Simulation summary

Task: estimate the DD-PBE0 on HSE06 geometries result for a Si-on-Hf antisite defect complexed with a H interstitial defect in hafnon (HfSiO$_{4}$) (charge +2, spin 1/2, about C1 symmetry, nucleus: H with 1 O at 0.98 Å, part of the defect, 2.79 Å from the atom with the most spin).
Answer: isotropic ¹H hyperfine coupling a 0.09 MHz, axial ¹H hyperfine coupling b (A∥ = a + 2b) 2.75 MHz and net spin on the atom (in its Voronoi cell) -0.001 electrons

Q: What does r2SCAN+rVV10//rev-vdW-DF2 give for SiH2I2 adsorbed on Ni-terminated δ-Ni2Si(100) (axes b < a < c) precovered with 22.9 Ni per nm² (supercell area of 1.05 nm²) (remark: the same calculation in rev-vdW-DF2 missed its lab check on clean surfaces; may include the slab's own magnetism; it may split as it lands)?
A: The adsorption energy (negative if bound) is -1.64 eV.

Q: What does ωB97M-V//ωB97X-D3(BJ) give for the gas-phase ion-pair formation e⁻ + SiCl3(hfac) → SiCl2(hfac)⁺ + Cl⁻ + e⁻ (hfac: hexafluoroacetylacetonato) (remark: not checked against measurements)?
A: The thermochemical threshold energy at 0 K is 6.54 eV.

Q: What does PBEsol give for a single Sb atom adsorbed on Si(111) with a monolayer of H (one atop each top-layer Si atom) (remark: not checked against measurements; it has partly or wholly broken a bond of the surface)?
A: The adsorption energy from the free atom (negative if bound) is -1.656 eV.

Q: What does r²SCAN give for Cu on Al's site in Al8SbAs7 (F-43m) (an ordered alloy, on the 16e site with 3 As + 1 Sb neighbours at a mean 2.49 Å)?
A: The Bader charge of the Cu atom (defect charge -2) is 0.16 e.

Task: estimate the PBEsol on r2SCAN geometries result for Y diffusing by the vacancy mechanism in IrO$_{2}$ (No. 136) (Ir sublattice, paired with V_Ir, rich limits at the elemental references or the onset of spontaneous vacancy formation, other compounds not considered) (remark: the same calculation in r2SCAN missed its lab check; a structure wasn't relaxed in its final electronic state; diffusion in real samples may be far faster).
Answer: activation energy of diffusion with equilibrium vacancies (Ir-rich) 7.23 eV and activation energy of diffusion with equilibrium vacancies (O-rich) 4.58 eV

Task: estimate the ωB97X-D3(BJ) result for the reactant complex of the gas-phase insertion SiHCl3 + GeH2 → GeH3SiCl3 (singlet).
Answer: entropy at 298 K and 1 bar relative to the separated reactants -130.8 J/(mol K), Cl-Ge distance (additional bond between the two reactants) 2.69 Å, Cl-Ge Mayer bond order (additional bond between the two reactants) 0.26 and total Hirshfeld charge on the first reactant's atoms 0.13 e

Task: estimate the r2SCAN ΔSCF on r2SCAN+rVV10 geometries result for a C atom (bonded to O and Co) of intact adsorbed CoCp(CO)2 on bare, unpassivated (10-10) AlN (coverage 1.08 × 10¹⁴ cm⁻²) (remark: its lab check passed, but had no case like this; less sure, as electrons probably drifted into a level that the hole pulls down).
Answer: core-level C 1s binding energy (from the vacuum level of the adsorbate-free surface, calibrated to one measured line) 291.96 eV

Task: estimate the HSE06 result for Sc on Hf's site next to Sc on Hf's site in HfO2 (Pca21) (in its lowest form at each charge) (remark: the pair may not be bound; its two charges lie on unlike sites or axes; not checked against measurements).
Answer: transition level above the valence band top at a hydrostatic volume change of -1.5% (0/-2) 1.320 eV, transition level above the valence band top at a hydrostatic volume change of +1.5% (0/-2) 1.349 eV, transition level above the valence band top at -2% biaxial strain in the (001) plane (0/-2) 1.336 eV, transition level above the valence band top at +2% biaxial strain in the (001) plane (0/-2) 1.318 eV, transition level above the valence band top at -1% strain under uniaxial stress along [100] (0/-2) 1.338 eV and transition level above the valence band top at +1% strain under uniaxial stress along [100] (0/-2) 1.328 eV

Q: What does r2SCAN+rVV10 on r2SCAN geometries give for cleavage along the (0001) plane of Mg (No. 194) (bulk interplanar distance at the cut d = 2.57 Å) (remark: not checked against measurements)?
A: The relaxed work of separation (both faces together, in the 1×1 cell) is 1.382 J/m², the rigid work of separation (both faces together, unrelaxed) is 1.385 J/m² and the peak traction (in rigid separation, estimated at r2SCAN's peak opening) is 7.95 GPa.

Q: What does RPBE//rev-vdW-DF2 give for atomic N coadsorbed with acetylacetonate on Mo(110) (acac preadsorbed at 2.3 per nm²) (1.75 nm² cell, acac: acetylacetonate) (remark: the same calculation in rev-vdW-DF2 missed its lab check on clean surfaces; the layer has a lower arrangement that the search missed)?
A: The formation energy (against NH3(g) and H2(g)) is -0.47 eV.

Q: What does PBEsol give for the band of the wag of CH2 bonded to C and Zn (mixed with the rock of CH3 bonded to C; one mode per cell) at the reacting site after the step O-SiMe3* + ZnEt2 → O-ZnEt* + SiMe3Et (earlier: SiMe3(NMe2) binds at O-H and loses NMe2 as HNMe2) on hydroxylated α-Al2O3(0001), with 15.3 bridging OH per nm² (1.4 nm² cell) (remark: not checked against measurements; another conformer than in r2SCAN+rVV10; the product may have lower forms)?
A: The infrared intensity (per cell, field normal to the surface) is 0.0 km/mol.

Task: estimate the HISS result for an As dangling bond (backed by one As, one Ga and one In) with Se in place of the As near the interface of Al2O3 on As-terminated In0.5Ga0.5As(001) (0.9 Å into the In0.5Ga0.5As from interface 1, the upper As-terminated (001) face of In0.5Ga0.5As against Al2O3) (remark: one site in one model; includes a wider rearrangement of the stack; the same calculation in HSE06 missed its lab check).
Answer: transition level above valence band of In0.5Ga0.5As (0/-2) 0.58 eV

Q: What does rev-vdW-DF2//r2SCAN+rVV10 give for the reaction O-Zr(NEtMe)3* + N2H4 → O-Zr(NEtMe)2(NHNH2)* + HNEtMe (co-reactant's ligand exchange; following O-H* + Zr(NEtMe)4 → O-Zr(NEtMe)3* + HNEtMe; the grafted Zr is bonded to one O and one OH of the surface) on SiO$_{2}$(101) (α-cristobalite, 4.9 single silanols/nm²) (cell area 1.63 nm²) (remark: r2SCAN+rVV10 missed its lab check on barriers; a barrierless path may exist; a higher saddle may lie on the way; a lower path may exist; other bonds change too)?
A: The reverse barrier (from the adsorbed products) is 1.18 eV.

Q: What does RPBE//rev-vdW-DF2 give for CH$_{3}$C(CH$_{2}$)CH$_{3}$ adsorbed on (112)-oriented, Si-terminated tetragonal WSi$_{2}$ after prior adsorption of 7.2 N atoms/nm² (supercell area of 1.24 nm²) (remark: the same calculation in rev-vdW-DF2 missed its lab check on clean surfaces; the surface itself rearranges)?
A: The adsorption energy (negative if bound) is -0.17 eV and the change in adsorption energy from the clean surface (positive if weaker) is 0.12 eV.

Task: estimate the r2SCAN+rVV10//rev-vdW-DF2 result for Rh(Me-amd)(CO)$_{2}$* → Rh(CH$_{3}$NC(CH$_{3}$)NCH$_{2}$)(CO)$_{2}$* + H* on Rh(111) with 10.2 Si nm⁻² preadsorbed (1.57 nm² cell, Me-amd: N,N'-dimethylacetamidinate) (remark: the same calculation in rev-vdW-DF2 missed its lab check on clean surfaces' barriers; the slab's lower magnetic state isn't used).
Answer: energy of the transition state relative to the gas-phase reactant -2.58 eV

Task: estimate the PBEsol on HSE06 geometries result for a Ga substitutional complexed with a S substitutional in diamond-cubic Ge (spin-1/2 defect with charge 0, symmetry close to C3v, in the experimental host lattice) (remark: the cell is far too small for this state; sensitive to the k-mesh).
Answer: net spin on all the Ga atoms 0.01 electrons, net spin on all the Ge atoms 0.94 electrons and net spin on all the S atoms 0.05 electrons

Q: What does HSE06 give for Y substitution at Mo paired with a neighbouring H adatom, free-standing 2D 2H-MoS$_{2}$ (remark: the same atoms are lower as another defect; such values missed their lab check)?
A: The transition level above valence band (0/-1) is 1.02 eV, the transition level below conduction band (0/-1) is 1.20 eV and the transition level relative to the vacuum level (0/-1) is -5.35 eV.

Q: What does r²SCAN give for a B-on-N antisite defect in c-BN (μ$_{tot}$(q = +2) = 0 μB, μ$_{tot}$(q = +1) = 1 μB) (remark: the spin is unsure; one charge would lose its carrier to a band; this method missed its lab check)?
A: The transition level above valence band (+2/+1) is -0.11 eV and the transition level below conduction band (+2/+1) is 5.11 eV.

Task: estimate the r²SCAN result for substitutional Cu at the Al site of the Σ5 (210)[001] symmetric tilt grain boundary in CsCl-type NiAl (solute concentration at the boundary of 1 atom/0.73 nm²) (remark: not checked against measurements; the host has moments that may be an artifact).
Answer: Rice-Wang change in the work of separation per solute atom (negative if embrittling) (solute at its most stable site on either fracture surface) -0.19 eV, change in the work of separation per area (solute at its most stable site on either fracture surface) -0.04 J/m² and free-surface segregation energy from a substitutional site in bulk NiAl (negative if bound) (solute at its most stable site on either fracture surface) -0.32 eV

Q: What does BEEF-vdW on rescaled rev-vdW-DF2 geometries give for one Zn atom filling a single Ru vacancy 2.1 Å beneath the Al/Ru-terminated (110) facet of RuAl (remark: the same calculation in rev-vdW-DF2 missed its lab check on pure metals)?
A: The substitution energy (Zn taken from solid Zn, Ru returned to solid Ru) is 0.36 eV and the segregation energy (from the like site 4.2 Å deep, negative if this site is favored) is -0.25 eV.

Task: estimate the r²SCAN result for Cl on C's site next to interstitial O in 4H-SiC (P63mc) (4H polytype, charge +3, on the C site with 4 Si at 1.88 to 1.90 Å) (remark: such values missed their lab check).
Answer: initial-state Si 2p binding-energy shift from the perfect crystal (one atom 1.9 Å from the defect's centre) 1.95 eV, initial-state C 1s binding-energy shift from the perfect crystal (one atom 2.1 Å from the defect's centre) 2.16 eV, initial-state Si 2p binding-energy shift from the perfect crystal (one atom 2.3 Å from the defect's centre) 1.94 eV, initial-state C 1s binding-energy shift from the perfect crystal (one atom 2.5 Å from the defect's centre) 1.03 eV, initial-state Si 2p binding-energy shift from the perfect crystal (one atom 2.6 Å from the defect's centre) 1.18 eV and initial-state Si 2p binding-energy shift from the perfect crystal (one atom 2.7 Å from the defect's centre) 1.98 eV

Q: What does rev-vdW-DF2 give for the band of the up-and-down vibration of H bonded to three Co (one mode per cell) at the reacting site after the step aniline → NHPh* + H* (aniline dissociates at a bond to H) on clean Co(0001) (0.8 nm² surface cell) (remark: not checked against measurements; the product may have lower forms)?
A: The infrared intensity (per cell, field normal to the surface) is 0.9 km/mol.

Q: What does LAK on r2SCAN geometries give for an O atom (bonded to 1 Ga and 3 Zn; 3.23 Å from the defect) at an O vacancy holding two H (charge +2; as one H on metal and a hydroxyl; the missing O was bonded to 4 Zn; nearest metals Zn at 1.9 Å, Zn at 2.0 Å, Zn at 2.4 Å, Zn at 2.7 Å and Zn at 3.5 Å) in non-crystalline Ga-Zn oxide of metal composition Ga:Zn = 1:5 (remark: such values missed their lab check; a learned potential made the glass)?
A: The quadrupole coupling C_Q of ¹⁷O is 1.54 MHz.

Task: estimate the HSE06 result for a Si dopant on a Te site in Mg$_{3}$CdTe$_{4}$ (No. 215) (ordered alloy).
Answer: zero phonon line (hole capture at charge -1) 1.38 eV, relaxation energy (hole capture at charge -1) 0.49 eV, mean phonon energy (hole capture at charge -1) 25 meV, lower bound on the Huang Rhys factor (hole capture at charge -1) 19.4, classical barrier to nonradiative capture (hole capture at charge -1) 0.41 eV and emission peak if radiative (hole capture at charge -1) 0.89 eV

Task: estimate the ωB97X-D3(BJ) result for an intermediate of the gas-phase ligand exchange Co(acac)2 + AlH(CH3)2 → CoH(acac) + Al(acac)(CH3)2 (quartet, with both the old and the new bonds; acac: acetylacetonate).
Answer: entropy at 298 K and 1 bar relative to the separated reactants -168.3 J/(mol K), Co-Al distance (additional bond between the two reactants) 2.75 Å, Co-Al Mayer bond order (additional bond between the two reactants) 0.23, total Hirshfeld charge on the first reactant's atoms 0.11 e and net spin population on the first reactant's atoms 2.92

Task: estimate the r2SCAN ΔSCF on r2SCAN+rVV10 geometries result for a surface Ti atom (bonded to 7 Si, and to N of the adsorbate; 0.2 Å above the adsorbate-free surface's top heavy atom) beside reacted HfCp(NMe2)3 (split into C6H18HfN3 (on Si and Ti) and C5H5 (on Ti)) on clean C54-TiSi$_{2}$(001) slab (coverage 0.64 × 10¹⁴ cm⁻²) (remark: its lab check passed, but had no case like this; the thin slab distorts; the surface is metastable, as it has a lower form; other products may be lower).
Answer: core-level Ti 2p3/2 binding-energy shift (relative to the substrate's own line) 0.71 eV, initial-state part of the Ti 2p3/2 shift (relative to the substrate's own line) 1.03 eV and final-state (screening) part of the Ti 2p3/2 shift (relative to the substrate's own line) -0.32 eV

When PbS (Fm-3m) is measured, the defect level below the conduction band is 0.02 eV (for Cu, donor, interstitial, Hall effect).
Q: What does DD-RSH-CAM + a hydrogenic model with r2SCAN's band mass give for interstitial Cu in galena (PbS) (Fm-3m) (remark: a lower state may be missing; spin-orbit coupling matters here, and is left out; less sure for a partly filled d or f shell; this method missed its lab check)?
A: The transition level above valence band (+1/0) is 0.59 eV and the transition level below conduction band (+1/0) is 0.00 eV.

Q: What does rev-vdW-DF2//r2SCAN+rVV10 give for the removal of one surface atom as H2O(g) on (001) surface of monoclinic WO$_{3}$, bare at first, then loaded with 5.5 HCl per nm² (1.08 nm² supercell) (remark: not checked against measurements; an upper bound)?
A: The removal energy (at the easiest site found, with any ligands taken from the surface) is 0.86 eV.

Task: estimate the r2SCAN+rVV10 result for a shorted capacitor of wurtzite Al0.67Sc0.33N (0001) between Ti-ended TiN(111) electrodes (8 cation planes thick, ordered alloy with zigzag chains of the rarer cation, rock-salt TiN strained to fit the film, single domain, with Mg in place of all the outermost cations at its top interface, polarized toward the top interface, at the interface that the polarization points away from) (remark: not checked against measurements; the electrode is strained by up to 5.6%; an interface reacted).
Answer: areal density of contacts from the film's N to the electrode's Ti 25.3 per nm², shortest length of contacts from the film's N to the electrode's Ti 2.24 Å, mean length of contacts from the film's N to the electrode's Ti 2.30 Å, areal density of contacts from the film's Al to the electrode's Ti 14.5 per nm², shortest length of contacts from the film's Al to the electrode's Ti 2.63 Å and mean length of contacts from the film's Al to the electrode's Ti 2.87 Å

Q: What does PBEsol give for O diffusion along the Σ5 (001) twist grain boundary in bcc W (remark: the same calculation in r2SCAN missed its lab check)?
A: The activation energy including any defect formation (along [310]) is 1.01 eV, the activation energy including any defect formation (along [-130]) is 1.01 eV, the activation energy in the easiest direction minus the bulk's is 0.81 eV and the activation energy in the easiest direction minus the bulk's, plus the segregation energy is -2.30 eV.

Task: estimate the harmonic transition-state theory on rev-vdW-DF2 result for the reaction SiF* → F* + Si* on Si-terminated HfSi(210) (axes b < c < a) (remark: this method missed its lab check on barriers).
Answer: log10 of the forward rate constant in s⁻¹ (200 °C) 11.0, log10 of the forward rate constant in s⁻¹ (300 °C) 11.4, log10 of the forward rate constant in s⁻¹ (400 °C) 11.6 and log10 of the backward rate constant in s⁻¹ (300 °C, per site at unit coverages) 5.5